Calculated properties

calcium metagermanate perovskite (Pnma), O_i center; the study of a defect (r2SCAN, against HSE06's band edges); defect formation enthalpy at mid-gap EF under the growth conditions most favourable to the defect 3.71 eV; interstitial formation energy at mid-gap (elemental reference) 2.61 eV
Cu2Zr4N (Fd-3m); DFT (r2SCAN); lowest antisite pair formation energy 1.39 eV
CuBa2O2Cl (R-3m); r2SCAN+rVV10; B0 50 GPa
AgCuHgGeS4 (I-4); DFT (r2SCAN); shear modulus 22 GPa; tensile modulus 59 GPa
(107)-oriented CuPd4 surface (I4/mmm); DFT (r2SCAN); surface energy per unit area 1.7 J m⁻²
Mg2BaS3 (C2/m); G0W0 from r2SCAN; theoretical G0W0 band gap 3.62 eV
Nb2Sn3CdO9 (Cm); DFT (r2SCAN); theoretical bandgap energy 2.3 eV
Ni2O3 (R-3c); DFT (r2SCAN); magnetic moment 0.4 μB/atom
Sc5N4 (R-3m); r2SCAN+rVV10; mean atomic volume 13 Å^3/atom
(110)-oriented ZnFe surface (P4/mmm); DFT (r2SCAN); WF 4.4 eV
Nd2Rh4In3 (Cmce), (150) surface; DFT (r2SCAN); WF 3.7 eV
Pd2PtBi (Pmma), interstitial H; DFT (r2SCAN); binding energy for single-H insertion -0.07 eV; V(host + one H atom) − V(host) 5.4 Å³; ΔM_tot of the cell on adding one H atom 0.00 μ_B
sphalerite-type cadmium selenide, NM calculation; DFT (r2SCAN); theoretical smallest direct gap 1.02 eV [experimental value: CdSe (sphalerite, F-43m): band gap = 1.7 eV (300 K, direct)]
SrPt5 (P6/mmm), (21-30) surface; DFT (r2SCAN); surface energy per unit area 1.6 J m⁻²
TaTiHoO6 (P21/c); DFT (r2SCAN); mean atomic volume 12 Å^3/atom
alpha-Zn2V2O7 (C2/c), Cu on Zn's site; r2SCAN, against HSE06's band edges; donor ionisation energy (EC − ED) 3.14 eV; acceptor ionization energy ΔEA from the valence band edge 2.87 eV; deepest defect transition level, from the nearer of the VBM and CBM 1.17 eV